Compound, Functional, Remark, E(+/0) - E_VBM [eV], E_CBM - E(+/0) [eV], "Fermi-level position of the +1/0 charge-state transition, with the vacuum level as zero [eV]", E(0/-) - E_VBM [eV], E_CBM - E(0/-) [eV], "Fermi-level position of the 0/-1 charge-state transition, with the vacuum level as zero [eV]"
Pd_S in free-standing monolayer 1T-SnS2, dielectric-dependent range-separated hybrid r2SCAN, such values missed their lab check, 1.26, 2.32, -6.76, 3.30, 0.28, -4.72